DFT results

r2SCAN meta-GGA run on TiV₃Mo₄Pd₄ [I4mm] finished: volume = 15 Å3/atom
rSCAN run on tetrapalladium sulfide [P4̄2₁c] finished: volume = 15 Å3/atom
r2SCAN meta-GGA run on In2AlAs2Sb [C2/m] finished: volume = 23 Å3/atom
r2SCAN meta-GGA run on Ba₈La [I4/mmm] finished: volume = 61 Å3/atom
MACE-MPA-0 (machine-learned potential) run on In3BiS2SeTe3 [Imm2] finished: volume = 28 Å3/atom
GGA-PBEsol run on Sr2Cu3S5 [Immm] finished: volume = 20 Å3/atom
rVV10 run on FePb2C6N6 [P-3] finished: volume = 16 Å3/atom
r2SCAN meta-GGA run on Zr2PdGe2 [P4/mbm] finished: volume = 18 Å3/atom